Computed values

At the r²SCAN+rVV10 level, a titanium substitutional on germanium in Ge4S3Se (space group P-1) (ordered-alloy cell, site 2i, S coordination number 3, mean interatomic distance to these S atoms 2.44 Å) shows a Bader charge of the Ti atom in charge state +2 of 1.79 e, a Bader charge of the Ti atom in charge state +1 of 1.63 e, a Bader charge of the Ti atom in charge state 0 of 1.45 e and a Bader charge of the Ti atom in charge state -2 of 1.38 e.
According to r²SCAN+rVV10, titanium at an interstitial site in AlGaSb2 (space group P-4m2) (atomically ordered alloy) has a Bader charge of the Ti atom in charge state +2 of 1.15 e and a Bader charge of the Ti atom in charge state +1 of 1.01 e.